{"formula": "Hf9In2Al", "sg": "P4/mmm", "case": "neutral indium vacancy defect, supercell of 24 atoms", "xc": "r2SCAN+SOC", "electronic density of states near the Fermi level (within about 0.4 eV) [states/eV per atom]": 0.874}
{"formula": "Zr2Co2Sn", "sg": "P4/mbm", "case": "(100) surface plane, 7.1 Å thick film", "xc": "GGA-PBEsol", "electronic density of states near the Fermi level (within about 0.2 eV) [states/eV per atom]": 0.928}
{"formula": "In2GaAl3Sb6", "sg": "P2", "case": "Mg substituting for In, 1 in 4", "xc": "r²SCAN", "a [Å]": 6.258, "cell length b [Å]": 6.303, "c-axis length [Å]": 9.958, "avg. dopant–NN distance (4 neighbors) [Å]": 2.772, "relative change in volume per atom [%]": -0.397}
{"formula": "CuInS2", "sg": "Pnma", "case": "(100) surface plane, 6.4 Å thick film", "xc": "HSE03+SOC", "conduction band minimum below the vacuum level [eV]": 4.29, "experiment": "CuInS2 (chalcopyrite, I-42d): electron affinity 4.04 eV"}
{"formula": "ZrTi4Mn", "sg": "C2/m", "xc": "HISS", "electronic density of states near the Fermi level (within about 0.4 eV) [states/eV per atom]": 0.473}
{"formula": "ZrWGe", "sg": "Pnma", "case": "neutral He interstitial, 24-atom cell", "xc": "r2SCAN+rVV10", "electronic density of states near the Fermi level (within about 0.4 eV) [states/eV per atom]": 0.397}
{"formula": "Ta2WMo6", "sg": "C2/m", "xc": "OFR2", "remark": "doubtful: it includes the strain energy of another functional's geometry", "formation energy [eV per atom]": -0.09}
{"formula": "Cu3Al5", "sg": "C2/m", "case": "(100) surface, 13.9 Å film", "xc": "AM05", "WF [eV]": 4.25}
{"formula": "Y2Ni4ZnGe3", "sg": "C222", "xc": "r2SCAN+rVV10", "electronic density of states near the Fermi level (within about 0.4 eV) [states/eV per atom]": 0.636}
{"formula": "CoNi3Si4", "sg": "Pmc2_1", "xc": "r²SCAN", "electronic density of states near the Fermi level (within about 0.4 eV) [states/eV per atom]": 0.265}
{"formula": "MnAt2", "sg": "C2/m", "case": "neutral Mn-on-At antisite, 36-atom cell", "xc": "HSE", "computed occupied-unoccupied gap [eV]": 0.299, "net spin magnetization integrated over the cell [μ_B]": 4, "maximum local spin moment [μ_B]": 4.710}
{"formula": "LaPbO2Cl", "sg": "P21/m", "xc": "GGA-PBEsol", "remark": "without LO-TO splitting", "highest optical phonon frequency at Γ [cm⁻¹]": 465}
{"formula": "Ba2Pt", "sg": "R-3m", "case": "(11-20) surface plane, 6.8 Å thick film", "xc": "HSE", "remark": "doubtful: it includes the strain energy of another functional's geometry", "γ_surf [J m-2]": 0.48}
{"formula": "MgMo4Ir5", "sg": "P4/mmm", "case": "(110) surface plane, 7.8 Å thick film", "xc": "r2SCAN+SOC", "remark": "doubtful: it includes the strain energy of another functional's geometry", "γ_surf [J m-2]": 3.05}
{"formula": "KHfO3", "sg": "C2/m", "xc": "r²SCAN", "remark": "doubtful", "average electron effective mass [m_e]": 2.25}
{"formula": "MnFe5", "sg": "P6/mmm", "xc": "HSE", "K0 [GPa]": 332}